{"formula": "SiF4* on Ir(111)", "xc": "detailed balance with unit sticking on r2SCAN+rVV10//rev-vdW-DF2", "remark": "the same calculation in rev-vdW-DF2 missed its lab check on binding energies", "log10 of the desorption rate constant in s⁻¹ (200 °C)": 11.7, "log10 of the desorption rate constant in s⁻¹ (300 °C)": 12.2, "log10 of the desorption rate constant in s⁻¹ (400 °C)": 12.4}
{"formula": "pristine RuAl (110) facet", "case": "surface Ru atom (bonded to 6 Al and 4 Ru, and to 2 C of the adsorbate; 0.2 Å above the adsorbate-free surface's top heavy atom) beside intact adsorbed C2H4, coverage 1.00 per nm²", "xc": "RPBE ΔSCF on r2SCAN+rVV10 geometries", "remark": "its lab check passed, but had no case like this", "core-level Ru 3d5/2 binding-energy shift (relative to the substrate's own line) [eV]": 0.34}
{"formula": "the gas-phase dissociative electron attachment e⁻ + GaMe2(GeH3) → GaMe2 + GeH3⁻", "xc": "ωB97M-V//ωB97X-D3(BJ)", "remark": "not checked against measurements", "thermochemical threshold energy at 0 K [eV]": 1.22}
{"formula": "Al3Ti", "sg": "I4/mmm", "case": "Cu on Al's site, the 4d Al site, D022 structure", "xc": "r2SCAN + defect scattering theory", "remark": "not checked against measurements", "residual resistivity in the dilute limit (averaged over directions) [μΩ cm per at.%]": 5.82, "residual resistivity in the dilute limit (along a) [μΩ cm per at.%]": 5.39, "residual resistivity in the dilute limit (along c) [μΩ cm per at.%]": 6.68}
{"formula": "single cobalt adatom on Mo(110) whose surface layer is a quarter Si", "xc": "r2SCAN+rVV10", "remark": "not checked against measurements; functionals disagree on its spin; the added element's arrangement is assumed", "hopping diffusion barrier in the easiest direction [eV]": 0.684, "barrier for exchange with a surface atom [eV]": 0.755}
{"formula": "gaseous HfH(NMe2)2", "case": "name: bis(dimethylamido)hydridohafnium", "xc": "B2GP-PLYP-D3(BJ)//ωB97X-D3(BJ)", "remark": "not checked against measurements", "vertical ionization energy [eV]": 5.82, "adiabatic ionization energy [eV]": 5.66, "adiabatic electron affinity [eV]": 0.09, "anion vertical detachment energy [eV]": 0.28}
{"formula": "SiOCN (amorphous, 11 at% H, model formula Si40O40N18C10H14)", "case": "reaction Si-C + H2 → Si-H + H-C of one molecule with one Si-C bond, at one 1.98 Å bond picked for a low transition state, with the attacked Si bonded to 2 O, 1 N and 1 C, and the leaving C to 2 H and 2 Si at angles of 97°, 109° and 140° to the bond", "xc": "PBE0-D3(BJ) on r2SCAN+rVV10 geometries", "remark": "barely checked against measurements; the glass is a bond-switching model; other bonds change too; probably about 0.2 eV too low, to judge by coupled cluster on molecules", "transition-state energy (relative to the free gas and the empty glass) [eV]": 1.62, "activation barrier (from the molecule's lowest state beside the bond) [eV]": 1.78}
{"formula": "Ti self-diffusion in bulk hcp Ti", "xc": "PBEsol", "remark": "the same calculation in r2SCAN missed its lab check; not relaxed in its magnetic state", "migration barrier of the Ti vacancy [eV]": 0.53}
{"formula": "O2 adsorbed on monolayer MoS2 (freestanding)", "case": "coverage 0.72 per nm², intact", "xc": "r2SCAN+rVV10", "remark": "not checked against measurements", "adsorption energy (negative if bound) [eV]": -0.11}
{"formula": "bare Cu(111)", "case": "Cl atom (bonded to Si; one of 2 alike) of intact adsorbed SiH2Cl2, coverage 1.14 per nm²", "xc": "RPBE ΔSCF on r2SCAN+rVV10 geometries", "remark": "its lab check passed, but had no case like this", "core-level Cl 2p3/2 binding energy (from the Fermi level, calibrated to one measured line) [eV]": 199.23}
{"formula": "sublimation 1/2 Rh2(C11H19N2)4(s) → RhC22H38N4(g) (C11H19N2 has SMILES CC(C)(C)c1cc(C(C)(C)C)[n-]n1)", "case": "molecular crystal, space group C2/c, 2 formula units per primitive cell", "xc": "r2SCAN+rVV10//rev-vdW-DF2", "remark": "the same calculation in rev-vdW-DF2 missed its lab check on differences between like compounds", "static sublimation energy (no vibrations) [kJ/mol]": 334.1, "sublimation enthalpy at 298 K [kJ/mol]": 328.5}
{"formula": "wurtzite GaN with Y on 16.7% of the cation sites", "case": "(0001) film at -3% biaxial strain, one quasi-random Ga40Y8N48 cell", "xc": "r²SCAN", "remark": "not checked against measurements", "static permittivity perpendicular to c (at fixed strain)": 10.23, "static permittivity along c (at fixed strain)": 11.82}
{"formula": "gaseous In(OEt)3⁻", "case": "doublet, anion of: triethoxoindium", "xc": "ωB97X-D3(BJ)", "zero-point energy [eV]": 5.665}
{"formula": "c-Si", "case": "carbon in an interstitial position adjacent to an antimony substitutional, charge -1, Cs symmetry", "xc": "PBEsol at r2SCAN's lattice", "mean distance from C to 3 Si neighbours (for the defect's C, 64-site cell, one k-point) [Å]": 1.790}
{"formula": "gaseous HfCp", "case": "name: (cyclopentadienyl)hafnium", "xc": "ωB97M-V//ωB97X-D3(BJ)", "ground-state spin multiplicity": 2}
{"formula": "bare Pnma-NiSi(010) (shortest cell edge along b)", "case": "C atom (in C3H9Si; bonded to 3 H and Si; one of 3 alike) of reacted SiMe3Cl (split into C3H9Si (on Si) and Cl (on Si)), coverage 0.89 per nm²", "xc": "PBEsol ΔSCF on r2SCAN+rVV10 geometries", "remark": "not checked against measurements; the thin slab distorts; the surface is metastable, as it has a lower form; other products may be lower", "core-level C 1s binding-energy shift (relative to C bonded to 3 H and Si in gaseous SiMe3Cl, after adding the adsorbate-free surface's work function) [eV]": -1.84}
{"formula": "elementary step cyclo[CH2CH2CH2CHCH]_ads → cyclo[CH2CH2CHCHCH]_ads + H_ads at the Si-terminated Mo5Si3(110) surface", "xc": "rev-vdW-DF2", "remark": "this method missed its lab check", "activation barrier from the adsorbed reactant [eV]": 0.90, "energy of the transition state relative to the gas-phase reactant [eV]": -0.65}
{"formula": "amorphous Si3N4 with 4.3×10¹⁴ cm⁻² NH2 and 4.3×10¹⁴ cm⁻² NH", "case": "reaction N-H* + BuCHCH2 → N-(BuCHCH2·H)* (BuCHCH2 = 1-hexene), 1.16 nm² cell", "xc": "optB88-vdW//r2SCAN+rVV10", "remark": "not checked against measurements; its edge-sharing tetrahedra may be unusually reactive; one patch of a glass that a learned potential made; the slab has a lower form", "reaction energy (from the separated reactants to the adsorbed products) [eV]": -1.10}
{"formula": "Ga vacancy near the interface of Al2O3 on GaN(0001)", "case": "1.6 Å into the GaN from interface 2, the N face, (000-1), of GaN against Al2O3, at a site bonded to 4 N, Fermi level at the VBM of GaN, against α-Ga", "xc": "HISS", "remark": "one site in one model; not converged with the cell's size; a hybrid's energy for a metal is a doubtful reference; not checked against measurements", "formation energy (charge -3) [eV]": 14.83}
{"formula": "elementary step CH2OH* → CH2* + OH* on RhAl(110) with mixed Al/Rh termination", "xc": "r2SCAN+rVV10//rev-vdW-DF2", "remark": "not checked against measurements", "reaction energy (each species adsorbed separately) [eV]": -0.45}
{"formula": "HBr/a-InGaZnO4 with 6.9 surface OH groups per nm²", "case": "coverage 0.86 per nm², intact", "xc": "HSE06-D3//r2SCAN+rVV10", "remark": "not checked against measurements; one small patch, and a learned potential made the glass; the surface is metastable, as it has a lower form; at best metastable, as a reacted form is lower in r2SCAN+rVV10", "adsorption energy (negative if bound) [eV]": -0.50}
{"formula": "gas-phase reaction Co(NH2)2⁻ → Co(NH2) + NH2⁻", "xc": "ωB97M-V//ωB97X-D3(BJ)", "remark": "not checked against measurements; spin-contaminated", "dissociation energy at 0 K [eV]": 3.76}
{"formula": "Y2C3", "sg": "I-43d", "case": "r2SCAN structure", "xc": "LAK", "ballistic conductance per area (across the (001) plane) [×10¹⁵ S/m²]": 0.121, "ballistic conductance per area (across the (110) plane) [×10¹⁵ S/m²]": 0.124, "ballistic conductance per area (across the (111) plane) [×10¹⁵ S/m²]": 0.126}
{"formula": "amorphous multicomponent oxide with In, Ga and Zn cations in a mole ratio of 1:1:4", "case": "O atom (bonded to 1 In and 3 Zn; 3.55 Å from the defect) at interstitial H (charge +1; as a hydroxyl; nearest metals Zn at 2.4 Å, Zn at 2.4 Å, Zn at 2.5 Å, Zn at 2.7 Å and Zn at 2.8 Å)", "xc": "HSE06 on r2SCAN geometries", "remark": "such values missed their lab check; a learned potential made the glass", "quadrupole coupling C_Q of ¹⁷O [MHz]": -2.16}